compound, system, functional, remark, result
elementary step CH3C(CH)NCCH3* + * → CH3C(CH)N* + CH3C* on Si-terminated CoSi2(111), -, r²SCAN+rVV10//rev-vdW-DF2, not checked against measurements, reaction energy (each species adsorbed separately) 0.16 eV
bare Mo(110), "reaction GaMe3 → C3H8Ga* + H* (by C-H scission; GaMe3 = trimethylgallium) at a full inhibitor layer of (dimethylamino)trimethylsilane (bound by SiMe3(NMe2) → SiC5H14N* + ½ H2; 2.0 per nm²), 1.54 nm² cell", rev-vdW-DF2//r²SCAN+rVV10, "not checked against measurements; other bonds change too; the inhibitors move aside, over an unknown barrier", reaction energy (from the separated reactants to the adsorbed products) -1.72 eV
surface reaction Me-amd(ads) + H2O2(ads) → HMe-amd(ads) + OOH(ads) on Ir(111), "HMe-amd: N,N'-dimethylacetamidine, Me-amd: N,N'-dimethylacetamidinate", RPBE//rev-vdW-DF2, not checked against measurements, reaction energy (each species adsorbed separately) 0.45 eV
the reaction cyclo[C(CHCH)CH(O)CHCHCHCH]* → cyclo[C(CHC)CH(O)CHCHCHCH]* + H* on Ru(10-11), -, rev-vdW-DF2, not checked against measurements, reaction energy (each species adsorbed separately) -0.42 eV
bare Rh(111), "reaction aniline → NHPh* + H* (by N-H scission), 0.99 nm² cell", r²SCAN+rVV10, not checked against measurements; r2SCAN+rVV10's magnetism here may be an artefact, "reaction energy (from the separated reactants to the adsorbed products, with the surface annealed) -2.97 eV"
CNH2* → CNH* + H* on the Si-terminated tetragonal MoSi2(112) surface, -, r²SCAN+rVV10//rev-vdW-DF2, not checked against measurements, reaction energy (each species adsorbed separately) -0.21 eV
amorphous SiO2 with 4.1 OH/nm², "reaction [C2H5O]* + MoOCl4 → Cl* + [C2H5O]MoOCl3 at a full inhibitor layer of ethanol (bound by EtOH + OH* → C2H5O* + H2O; 3.4 per nm²), 1.45 nm² supercell", HSE06-D3(BJ)//r²SCAN+rVV10, not checked against measurements; one patch of a glass that a learned potential made; the slab has a lower form, reaction energy (from the separated reactants to the adsorbed products) -0.53 eV; reaction energy (from the separated reactants to the separated products) 0.04 eV
dissociation of adsorbed CH3CN into adsorbed CH2CN and H on the N/Ti-terminated TiN(100) surface, -, rev-vdW-DF2, not checked against measurements, reaction energy (each species adsorbed separately) 0.09 eV
clean Cu(111), "reaction [C6H5S]* + HfCl4 → Cl* + [C6H5S]HfCl3 at a full inhibitor layer of benzenethiol (bound by PhSH → C6H5S* + ½ H2; 5.4 per nm²), less one molecule per cell,, 1.48 nm² supercell", rev-vdW-DF2//r²SCAN+rVV10, not checked against measurements, reaction energy (from the separated reactants to the separated products) 0.90 eV
Ti(CH2)(CH3)* dissociation to Ti(CH3)* + CH2* on Si-terminated TiSi2 (C54) (111), -, optB88-vdW//rev-vdW-DF2, this method puts whole depositions too far uphill, reaction energy (each species adsorbed separately) -0.01 eV
Ti(C2H4)(CH3)Cl2* → Ti(CH3)Cl2* + C2H4* step on the Al-terminated (110) facet of γ-TiAl, -, r²SCAN+rVV10//rev-vdW-DF2, this method puts whole depositions too far uphill; the energy of spin polarization is rev-vdW-DF2's; the slab's lower magnetic state isn't used, reaction energy (each species adsorbed separately) 0.51 eV
CH3C(CH)NC* dissociation into CH3CCH* and CN* on the Ni/Si-terminated NiSi(111) surface, -, optB88-vdW//rev-vdW-DF2, not checked against measurements; the surface itself rearranges, reaction energy (each species adsorbed separately) -0.48 eV
conversion of adsorbed NH3 and adsorbed chlorine into adsorbed NH2 and adsorbed HCl on W(110), -, optB88-vdW//rev-vdW-DF2, not checked against measurements, reaction energy (each species adsorbed separately) 1.48 eV
Co(PF3)* → Co* + PF3* on the Co/Si-terminated CoSi(100) surface, -, optB88-vdW//rev-vdW-DF2, this method puts whole depositions too far uphill, reaction energy (each species adsorbed separately) 0.01 eV
reaction Ni(iPr-amd)* + H* → Ni* + HiPr-amd* on Si-terminated NiSi2(111), "HiPr-amd: N,N'-diisopropylacetamidine, iPr-amd: N,N'-diisopropylacetamidinate", RPBE//rev-vdW-DF2, this method puts whole depositions too far uphill, reaction energy (each species adsorbed separately) 0.58 eV
otherwise clean Si(001)-2×1 with an in-plane strain of −3.0%, "reaction SiH2* → SiH* + H* (decomposition of an adsorbed fragment; the group's H moves to a surface Si atom that is bonded to its site) bridging neighbouring atoms of two dimers in one row (Si and Si), 2.22 nm² surface cell", rev-vdW-DF2//r²SCAN+rVV10, not checked against measurements, "reaction energy (to the product, at the best site found) -0.61 eV"